Simulation summary

When a 2D sheet of NbSe2Br2 [C2/m, no. 12] (2-layer) is calculated with r2SCAN+D3(BJ)-ATM, the hole mass (harmonic mean over directions) is 3.304 m_e.
When the neutral zinc vacancy (site 2 of 2) in MgHfRh4Zn2 [P4/mmm, no. 123] (calculated in a cell of 32 atoms) is calculated with PBEsol, the density of states within about 0.4 eV of the Fermi level is 0.483 states/eV per atom.
We ran r2SCAN on RhAgAuZn3 [I4/mmm, no. 139] and found that its bulk modulus is 135 GPa.
Experimentally, CuAlTe2 (chalcopyrite, I-42d) has a band gap of 2.06 eV (300 K). We ran HISS on copper aluminum telluride [Pm, no. 6] and found that its computed band gap is 1.67 eV.
We ran r2SCAN on the (100) surface of Sr4Bi2O [I4mm] (12.4 Å film) and found that its work function is 2.96 eV.
When the (100) face of NiNbGe2 [P4/nmm, no. 129] (d_slab = 11.0 Å) is calculated with r2SCAN, the density of states within about 0.2 eV of the Fermi level is 0.569 states/eV per atom, the spin polarisation near the Fermi level is -18.50 % and the largest spin moment on one atom is 0.468 μB.
We ran PBEsol on Mg3Y3Ir2Zn [P31m, no. 157] and found that its density of states within about 0.4 eV of the Fermi level is 0.641 states/eV per atom.
We ran HSE06 on Cu substituting for Cd in Mg3CdSe4 [P-43m] (1 in 8) and found that its computed widest gap near the Fermi level is 1.912 eV, its computed gap between filled and empty levels is 1.043 eV, its net spin moment of the cell is 1 μB and its largest spin moment on one atom is 0.505 μB.
We ran vdW-DF2 on SrIn6Ga2 [P4/mmm, no. 123] and found that its density of states within about 0.4 eV of the Fermi level is 0.448 states/eV per atom.
When the (11-20) face of CaLa2P [R-3m, no. 166] (d_slab = 4.0 Å) is calculated with PBEsol, the work function is 2.66 eV.
When a neutral hydrogen interstitial defect in PtAgBi2O6 [R3, no. 146] (calculated in a cell of 30 atoms) is calculated with BLYP (remark: doubtful: the average over energy may be far from the value at the Fermi level itself, and can even change the other way), the density of states within about 0.4 eV of the Fermi level is 0.318 states/eV per atom.
When Rh4Cu [I4/m, no. 87] is calculated with PBEsol, the elastic constant C33 is 390.4 GPa, the elastic constant C44 is 167.0 GPa, the Poisson's ratio (Hill average) is 0.288, the longitudinal speed of sound in a polycrystal is 6.072 km/s, the transverse speed of sound in a polycrystal is 3.313 km/s and the elastic Debye temperature is 466.1 K.